Sr2WAgO6 (space group C2/m) | r²SCAN+rVV10 | computed energy band gap: 0.00 eV
LiSr2AgP2 (space group Pmmn) | evGW0@r²SCAN | computed energy band gap: 1.36 eV
Ru3Pt5 (space group Cmmm) | r2SCAN meta-GGA | computed energy band gap: 0.00 eV
ordered ZrI2.5Br0.5 (space group Amm2) | DFT-LDA | computed energy band gap: 0.00 eV
CdZnTiSe4 (space group I-4) | r2SCAN meta-GGA | computed energy band gap: 1.47 eV
ordered Hf0.25Ti0.75Ge (space group Pmmm), [100], [010] shear strain component = +1.12% | DFT (PBEsol) | computed energy band gap: 0.00 eV
Li2MgI4 (space group Imma) | GW (G₀W₀@r²SCAN) | computed energy band gap: 4.28 eV
Ba5SnS6 (space group C2/m) | DFT (PBEsol) | computed energy band gap: 1.70 eV
HgGe2SnSe4 (space group Cmmm) | HSE06 hybrid DFT | computed energy band gap: 0.00 eV
GaB4AsSb4 (space group Cm), (001) biaxial strain, ε = -1.2% | optB88-vdW | computed energy band gap: 0.15 eV
InTe2 (space group P-3m1), (10-10) biaxial strain, ε = +0.5% | EV93 | computed energy band gap: 0.00 eV
Pd2Pt7AuAg (space group Cm), (010) biaxial strain, ε = +0.5% | DFT (PBEsol) | computed energy band gap: 0.00 eV
C6H14Fe2N4O4Te2 (space group P-1) | HISS | computed energy band gap: 2.42 eV
AsNS2F6 (space group C2/m), at p = 4 GPa | N12-SX | computed energy band gap: 3.17 eV
Cu12Zn3Sn (space group P4/mmm), at p = 16 GPa | r2SCAN meta-GGA | computed energy band gap: 0.00 eV
ordered In0.625Ga0.375Se0.875S0.125 (space group P3m1), (0001) biaxial strain, ε = +0.8% | HSE06+D3 | computed energy band gap: 1.18 eV